Simulation summary

Al<sub>2</sub>O<sub>3</sub>(0001) (α phase, clean surface), surface O atom (bonded to 3 Al; 0.1 Å below the surface's top heavy atom; one of 21 alike) / r2SCAN on r2SCAN+rVV10 geometries / Bader charge of O (ground state) -1.64 e / Bader charge of O (with the core hole, counting its charge) -0.92 e
dried amorphous SiO2, with strained, exposed Si and 1.4 free OH per nm², O atom (in CHO2; bonded to C, and to Si of the surface) of reacted HCOOH (split into CHO2 (on Si) and H (on O)), coverage 0.69 per nm² / r2SCAN on r2SCAN+rVV10 geometries (remark: one small patch, and a learned potential made the glass; the surface is metastable, as it has a lower form; other products may be lower) / Bader charge of O (ground state) -1.38 e / Bader charge of O (with the core hole, counting its charge) -0.77 e / adsorbate's gain of Bader electrons with the core hole (which overstates the charge transfer) 0.14
bare amorphous InGaZnO4, O atom (bonded to Ru, and to In of the surface) of intact adsorbed RuO4, coverage 0.86 per nm² / r2SCAN on r2SCAN+rVV10 geometries (remark: one small patch, and a learned potential made the glass; less sure, as electrons probably drifted into a level that the hole pulls down) / Bader charge of O (with the core hole, counting its charge) -0.60 e / adsorbate's gain of Bader electrons with the core hole (which overstates the charge transfer) 0.58
amorphous HfO<sub>2</sub> with a surface OH density of 6.7 nm⁻², O atom (bonded to H and O, and to Hf of the surface; donating an H bond to O) of intact adsorbed H2O2, areal coverage of 0.84 per square nanometer / r2SCAN on r2SCAN+rVV10 geometries (remark: one small patch, and a learned potential made the glass; less sure, as electrons probably drifted into a level that the hole pulls down) / Bader charge of O (with the core hole, counting its charge) -0.43 e / adsorbate's gain of Bader electrons with the core hole (which overstates the charge transfer) 0.30